crystal & system & functional & remark & reaction energy for dissociation of the molecule into two hydroxyls [eV] \\
\hline
interstitial water molecule (undissociated or as an OH pair) in a-In2O3 & at a site beside a void where it rests at charge 0 as two hydroxyls, with O bonded to In at 2.14 Å, In at 2.21 Å, In at 2.64 Å, and O bonded to In at 2.25 Å, In at 2.29 Å, In at 2.30 Å & DD-PBE0 & a learned potential made the glass; not checked against measurements, and a related check on crystals missed; one site in one model; includes a lasting rearrangement of the glass & -0.87 \\
interstitial H2O (molecular or as 2 OH) in a-In-Ga-Zn-O with In:Ga:Zn = 3:1:1 & at a site beside a void where it rests at charge 0 as two hydroxyls, with O bonded to Zn at 2.04 Å, Zn at 2.08 Å, Zn at 2.12 Å, and O bonded to Ga at 2.10 Å, In at 2.12 Å, Zn at 2.12 Å & HSE06 (relaxed in HSE06) & a learned potential made the glass; not checked against measurements, and a related check on crystals missed; one site in one model & -0.49 \\
one added water molecule (whole or as two hydroxyls) in amorphous In-Ga oxide (In:Ga = 1:1) & at a site beside a void where it rests at charge 0 as two hydroxyls, with O bonded to Ga at 1.86 Å, In at 2.14 Å, and O bonded to Ga at 2.01 Å, In at 2.41 Å, In at 2.60 Å & HSE06 (relaxed in HSE06) & a learned potential made the glass; not checked against measurements, and a related check on crystals missed; one site in one model & -0.58 \\
interstitial H2O (molecular or as 2 OH) in a-In-Ga-Zn-O with In:Ga:Zn = 5:1:6 & at a site beside a void where it rests at charge 0 as two hydroxyls, with O bonded to Zn at 2.09 Å, In at 2.27 Å, In at 2.30 Å, and O bonded to Zn at 1.96 Å, Zn at 2.05 Å, Zn at 2.23 Å & DD-PBE0 & a learned potential made the glass; not checked against measurements, and a related check on crystals missed; one site in one model; includes a lasting rearrangement of the glass & -0.22 \\
interstitial H2O (molecular or as 2 OH) in a-In-Ga-Zn-O with In:Ga:Zn = 1:1:2 & at a site beside a void where it rests at charge 0 as two hydroxyls, with O bonded to Ga at 1.85 Å, Zn at 2.07 Å, and O bonded to Zn at 2.03 Å, In at 2.19 Å, Zn at 2.44 Å & HSE06 (relaxed in HSE06) & a learned potential made the glass; not checked against measurements, and a related check on crystals missed; one site in one model & -0.47 \\
one added water molecule (whole or as two hydroxyls) in amorphous InGaZnO4 & at a site beside a void where it rests at charge 0 as two hydroxyls, with O bonded to Zn at 1.92 Å, In at 2.11 Å, Zn at 2.24 Å, and O bonded to Ga at 1.96 Å, Zn at 2.17 Å, Ga at 2.20 Å & HSE06 (relaxed in HSE06) & a learned potential made the glass; not checked against measurements, and a related check on crystals missed; one site in one model & -0.45 \\
one added water molecule (whole or as two hydroxyls) in amorphous In-Zn oxide (In:Zn = 5:1) & average over sites adjacent to voids & r²SCAN & a learned potential made the glass; not checked against measurements, and a related check on crystals missed & -0.67 \\
interstitial H2O (molecular or as 2 OH) in a-In-Ga-Zn-O with In:Ga:Zn = 1:2:1 & at a site beside a void where it rests at charge 0 as two hydroxyls, with O bonded to Ga at 1.92 Å, Ga at 2.03 Å, and O bonded to Ga at 1.92 Å, Ga at 2.03 Å & HISS & a learned potential made the glass; not checked against measurements, and a related check on crystals missed; one site in one model; includes a lasting rearrangement of the glass & -0.21 \\
one added water molecule (whole or as two hydroxyls) in amorphous In-Ga-Zn oxide (In:Ga:Zn = 4:2:3) & at a site beside a void where it rests at charge 0 as two hydroxyls, with O bonded to Zn at 2.12 Å, In at 2.18 Å, In at 2.21 Å, and O bonded to In at 2.19 Å, In at 2.25 Å, In at 2.43 Å & r²SCAN & a learned potential made the glass; not checked against measurements, and a related check on crystals missed; one site in one model & -0.78 \\
one added water molecule (whole or as two hydroxyls) in amorphous In-Ga oxide (In:Ga = 3:1) & at a site beside a void where it rests at charge 0 as two hydroxyls, with O bonded to In at 2.08 Å, In at 2.18 Å, and O bonded to Ga at 2.02 Å, In at 2.11 Å & HSE06 (relaxed in HSE06) & a learned potential made the glass; not checked against measurements, and a related check on crystals missed; one site in one model & -0.41 \\
interstitial H2O (molecular or as 2 OH) in a-In-Ga-Zn-O with In:Ga:Zn = 1:3:6 & average over sites adjacent to voids & DD-PBE0 & a learned potential made the glass; not checked against measurements, and a related check on crystals missed & -0.46 \\
one added water molecule (whole or as two hydroxyls) in amorphous In-Zn oxide (In:Zn = 1:1) & mean over sites beside voids & HISS & a learned potential made the glass; not checked against measurements, and a related check on crystals missed & -0.74 \\